Computed values

| compound | symmetry | case | method | result |
|---|---|---|---|---|
| USiSe(100) surface | I4/mmm, no. 139 | 7.7 Å thick film | r2SCAN | mean density of states in a window of roughly ±0.2 eV centred on EF 0.675 states/eV per atom; degree of spin polarisation around EF 62.01 %; highest spin moment of any atom 2.396 Bohr magnetons |
| Ti2TaNbC3 | R3m | (11-20) surface, 4.6 Å film | r2SCAN+SOC | mean density of states in a window of roughly ±0.2 eV centred on EF 0.666 states/eV per atom |
| Pt₂SnBi(11-20) surface | P-6m2, no. 187 | 6.4 Å thick film | HSE12s | mean density of states in a window of roughly ±0.2 eV centred on EF 0.434 states/eV per atom |
| MoNi2Al | P4/mmm | - | PBEsol | mean density of states in a window of roughly ±0.2 eV centred on EF 0.801 states/eV per atom; mean Fermi velocity ⟨vF⟩ 3.855 10⁵ m/s |
| InSbTe₄(010) surface | C2/m, no. 12 | 8.6 Å thick film | LDA | mean density of states in a window of roughly ±0.2 eV centred on EF 0.557 states/eV per atom |
| V₄W₃Cr(110) surface | P4/mmm, no. 123 | 4.3 Å thick film | r2SCAN | mean density of states in a window of roughly ±0.2 eV centred on EF 1.503 states/eV per atom |
| Mg₈In₃(001) surface | C2/m, no. 12 | 11.1 Å thick film | r2SCAN | mean density of states in a window of roughly ±0.2 eV centred on EF 0.484 states/eV per atom |
| VPd₂NiGe₂(001) surface | P-4m2, no. 115 | 13.3 Å thick film | PBEsol | mean density of states in a window of roughly ±0.2 eV centred on EF 0.846 states/eV per atom; degree of spin polarisation around EF 3.93 %; highest spin moment of any atom 1.355 Bohr magnetons |
| hcp Ti(10-11) surface | - | 19.8 Å thick film | HISS | mean density of states in a window of roughly ±0.2 eV centred on EF 0.555 states/eV per atom |
| D019 MoCo₃(0001) surface | - | 6.0 Å thick film | PBEsol | mean density of states in a window of roughly ±0.2 eV centred on EF 1.053 states/eV per atom; degree of spin polarisation around EF -46.57 %; highest spin moment of any atom 0.761 Bohr magnetons |
| NiAu5 | - | (100) film, about 13 Å thick ({100} on the underlying tetragonal axes), with Ag for the outermost Au | r2SCAN | mean density of states in a window of roughly ±0.2 eV centred on EF 0.456 states/eV per atom |
| Ta5W4Zn | - | (101) film, about 13 Å thick ({510} on the underlying cubic axes), with V for the outermost Ta | HISS | mean density of states in a window of roughly ±0.2 eV centred on EF 0.480 states/eV per atom; degree of spin polarisation around EF 7.61 %; highest spin moment of any atom 2.360 Bohr magnetons |
| Nb₇S₁₂ | C2/m, no. 12 | 2D form, 1-layer slab | vdW-DF3-opt2 | mean density of states in a window of roughly ±0.2 eV centred on EF 0.568 states/eV per atom |
| Ir₂NiCu₂Al₅(010) surface | Amm2, no. 38 | 8.3 Å thick film | HISS | mean density of states in a window of roughly ±0.2 eV centred on EF 0.278 states/eV per atom |
| Ta₂NiSi₂ | C2/m, no. 12 | - | LDA | mean density of states in a window of roughly ±0.2 eV centred on EF 0.203 states/eV per atom |
| Nb5Ru3 | P4/mmm | - | PBEsol | mean density of states in a window of roughly ±0.2 eV centred on EF 1.156 states/eV per atom; single-crystal elastic constant C11 252.3 GPa; single-crystal elastic constant C12 267.4 GPa; single-crystal elastic constant C13 198.8 GPa; single-crystal elastic constant C33 299.9 GPa; single-crystal elastic constant C44 69.97 GPa |